Simulation summary

SnSi3 (space group Pmma); PBEsol; volume 23.1 Å³/atom
Ca2 Cu1 Ga1 Rh1 (space group Imm2); PBEsol; volume 20.0 Å³/atom
Ba2 La1 O6 Ta1 (space group P2₁/c); MACE-MPA-0+D3(BJ) (machine-learned potential); volume 16.3 Å³/atom
ordered InSbTe₂.₅Se₀.₅ (space group Pm); r2SCAN+D3(BJ); volume 31.0 Å³/atom